Simulation summary

compound & symmetry & case & functional & remark & result \\
\hline
Ga4AlBAs4Sb2 & Cm, #8 & - & SevenNet-0+D3(BJ) (machine-learned potential) & - & Voigt–Reuss–Hill shear modulus 23.28 GPa; modulus of elasticity (Hill average) 62.66 GPa; largest normal-mode wavenumber at the simulation cell's Brillouin-zone center 567.1 cm⁻¹; energy of mixing ΔE_mix (reference states: Ga2BAs2Sb and Ga2AlAs2Sb, both in space group Imm2) 16.72 meV atom⁻¹; polycrystalline Poisson's ratio ν (Hill average) 0.345; Vickers hardness HV from an empirical formula 3.516 GPa \\
CaMg8Al4 & C2/m, #12 & neutral O_i defect, 26-atom cell & DFT-r2SCAN & - & density of electronic states g(E) within roughly 0.4 eV on either side of the Fermi level 0.337 states/eV per atom \\
CaCuPtO4 & Imma & neutral Pt vacancy, 28-atom cell, from the pure elements & WC & doubtful: it includes the strain energy of another functional's geometry & formation energy E_f 3.35 eV \\
Y2RuNi & P4/mmm, #123 & Lu_Y defect, 1 in 16 & N12 & - & density of electronic states g(E) within roughly 0.4 eV on either side of the Fermi level 0.476 states/eV per atom \\
Zr12In3Ga & P4/mmm & neutral Zr-on-In antisite (site 1 of 2), 32-atom cell & DFT-HSE06 & - & density of electronic states g(E) within roughly 0.4 eV on either side of the Fermi level 0.765 states/eV per atom \\
Ir4SnPb3 & Imm2 & - & DFT-PBEsol & - & volume per atom 20.2 Å^3/atom \\
CaNbSi2O7 & C2, #5 & neutral Va_O defect (site 2 of 4), 33-atom cell, from the pure elements & r2SCAN+D3(BJ)-ATM & doubtful: it includes the strain energy of another functional's geometry & formation energy E_f 5.61 eV \\
Na2AgPO4 & I-42m, #121 & - & DFT-r2SCAN & - & formation enthalpy -2.02 eV per atom \\
TaMo2Si2C5 & P3m1, #156 & neutral Va_C defect (site 2 of 5), 40-atom cell, from the pure elements & DFT-r2SCAN & - & formation energy E_f 0.57 eV \\
ferroferric oxide (Fe3O4) & Amm2, #38 & Pt_Fe defect (site 1 of 2), 1 in 18 & DFT-r2SCAN & - & density of electronic states g(E) within roughly 0.4 eV on either side of the Fermi level 0.288 states/eV per atom; spin polarization near the Fermi level 2.53 %; total spin moment per cell 4.004 μ_B; maximum site-projected spin moment 3.928 μ_B \\
KSn2Se2S2 & P1, #1 & - & DFT-PBEsol & - & volume per atom 30.5 Å^3/atom \\
MgCoZn11 & P-1 & Sn substituting for Zn (next to 1 Co, 2 Mg and 9 Zn), 1 in 22 & r2SCAN+rVV10+SOC & - & density of electronic states g(E) within roughly 0.4 eV on either side of the Fermi level 0.321 states/eV per atom \\
AgBiSF2 & Cmcm & (100) surface, 5.7 Å film & HISS+SOC & - & computed electronic band gap 3.75 eV \\
Mo4WAl & C2/m, #12 & - & EAM (force field) & - & volume per atom 16.0 Å^3/atom \\
Al5NP3As & Imm2, #44 & (1 0 0) surface, 7.5 Å film & DFT-PBEsol & - & computed electronic band gap 0.95 eV \\
ScPbIO6 & P312 & (11-20) surface, 10.7 Å film & DFT-HSE06 & - & electron affinity 4.45 eV \\